Simulation summary

Ni4CoSc5 [P4/mmm, No. 123] was studied in PBEsol, where its transverse sound velocity vt of the polycrystalline aggregate equals 3.116 km s⁻¹ and its elastic Debye temperature θD equals 419.4 K.

Ga2Cd2ZnLa2 [Cm, No. 8] was studied in PBEsol, where its transverse sound velocity vt of the polycrystalline aggregate equals 2.063 km s⁻¹ and its elastic Debye temperature θD equals 241.9 K.